Crystal & Case & Functional & Remark & Energy of the transition state relative to the neutral passivated site alone and H2O in the gas [eV] & Energy of the final state relative to the neutral passivated site alone and H2O in the gas [eV] \\
\hline
dangling bond of O3≡Si• type near the Si(110)/SiO2 interface & 4.3 Å into the amorphous SiO2 from interface 2, total charge 0, reaction: Si-H + H2O → Si-OH + H2 & RPBE & one path at one site in one model; may include a change elsewhere in the stack; not checked against measurements & 1.91 & -0.08 \\